Simulation summary

## KRbZrF$_{6}$ [P$\bar{3}$m1, No. 164]
DFT-PBEsol results
effective mass of electrons: 3.31 m0

## Mg2SnGe5O8 [Pm]
DFT-PBEsol results
effective mass of electrons: 0.48 m0

## In$_{6}$Al$_{5}$GaS$_{6}$Se$_{6}$ [P31m, No. 157]
PBE+D3(BJ) results
effective mass of electrons: 0.20 m0

## CdZn$_{3}$Se$_{2}$Te$_{2}$ [Cmm2, No. 35]
PBE+D3 results
effective mass of electrons: 0.08 m0

## BiSbSeTe$_{2}$ [R3m, No. 160], two-dimensional (2D) nanosheet, 2-layer stack
LDA (VWN) results
effective mass of electrons: 0.09 m0

## Ga$_{2}$TeSe [P6$_{3}$mc, No. 186], two-dimensional (2D) nanosheet, 2-layer stack
PBE+D3(BJ) results
effective mass of electrons: 0.14 m0

## Au$_{3}$AsS$_{3}$ [R3c, No. 161]
DFT-r2SCAN results
remark: doubtful
effective mass of electrons: 0.32 m0

## ZrNBr [Pmmn, No. 59], two-dimensional (2D) nanosheet, 2-layer stack
PBE+D3(BJ) results
effective mass of electrons: 0.32 m0

## Bi$_{2}$Sb$_{2}$STe$_{5}$ [Cm, No. 8]
DFT-r2SCAN results
remark: doubtful: the gap is so narrow that the bands may be inverted
effective mass of electrons: 0.20 m0

## In$_{3}$Al$_{3}$S$_{2}$Se$_{4}$ [Cm, No. 8]
PBE+D3(BJ) results
remark: doubtful
effective mass of electrons: 0.39 m0

## As4S3Se3 [Cm], sheet, 2 layers
DFT (LDA) results
effective mass of electrons: 0.16 m0

## Sc$_{2}$PdPtSb$_{2}$ [P$\bar{4}$m2, No. 115]
DFT-PBE results
remark: doubtful: the gap is so narrow that the bands may be inverted
effective mass of electrons: 0.82 m0

## CdInAlO$_{4}$ [R3m, No. 160]
DFT-PBEsol results
effective mass of electrons: 0.22 m0

## Hf$_{2}$GeN$_{4}$ [Imma, No. 74]
BLYP results
effective mass of electrons: 0.46 m0

## Bi$_{2}$Te$_{3}$ [R$\bar{3}$m, No. 166], two-dimensional (2D) nanosheet, 2-layer stack
DFT (LDA) results
effective mass of electrons: 0.08 m0

## AgInBr4 [P21/c]
DFT-PBEsol results
effective mass of electrons: 0.95 m0